## ZrSnS$_2$Se$_2$, sheet, strained +3% along both in-plane axes
DFT (PBE) results
computed E$_g$^dir: 0.414 eV

## MoP (molybdenum phosphide) (#109), in the TaP lattice
DFT (PBEsol) results
avg. NN distance r$_{NN}$: 2.515 angstrom
mean distance d$_{avg}$ of the 6 nearest atoms from the Mo site: 2.517 angstrom

## Ni2GeSi (P21), +0.5% biaxial strain in the (001) plane
DFT (PBEsol) results
longest Si–neighbour distance in the first coordination sphere: 2.887 angstrom
out-of-plane strain ε$_⊥$ for the (001) orientation: -0.720 %

## ZrSiC$_2$ (#156)
GLLB-SC results
remark: doubtful
directional harmonic mean hole mass ⟨1/m$_h$*⟩⁻¹: 3.885 m_0

## LuScAl$_2$O$_6$ (#123), under an applied pressure of 6 GPa
DFT (PBEsol) results
lattice constant a: 3.612 angstrom
lattice constant c: 7.223 angstrom
crystallographic density D$_x$: 6.519 g cm⁻³
avg. NN distance r$_{NN}$: 1.950 angstrom
mean distance d$_{avg}$ of the 12 nearest atoms from the Sc site: 2.545 angstrom

## CsTiCl$_3$ (cesium titanium trichloride) (#194)
DFT (PBE) results
remark: doubtful: the k-mesh, or the interpolation on it, may be too coarse
net spin moment: 0.2 μB per atom

## TaWRe (#38)
r2SCAN meta-GGA results
formation energy from the elements: -0.2 eV per atom

## K$_2$CaC$_2$O$_6$ (#166), biaxially strained by -0.5% in the (0001) plane
DFT (PBE) results
strain energy per atom: 0.362 meV atom⁻¹
mean in-plane stress (negative in compression): -0.600 GPa